Calculated properties

r²SCAN run on Sc5MnPt6 (Immm) finished: shortest Sc–Pt distance = 2.78 Å, shortest Mn–Pt distance = 2.84 Å
r²SCAN run on Sc6Ge2SiSe3 (C2/m) finished: shortest Sc–Si distance = 2.69 Å, shortest Sc–Ge distance = 2.70 Å, shortest Sc–Se distance = 2.80 Å
r2SCAN+rVV10 run on C16H24CdN8O8 (P-1) finished: shortest O–H distance = 0.98 Å, shortest N–H distance = 1.04 Å, shortest C–H distance = 1.08 Å, shortest C–O distance = 1.25 Å, shortest C–N distance = 1.33 Å, shortest Cd–N distance = 2.32 Å
r²SCAN run on Sc3Pt2Si4 (C2/m) finished: shortest Pt–Si distance = 2.34 Å, shortest Sc–Si distance = 2.75 Å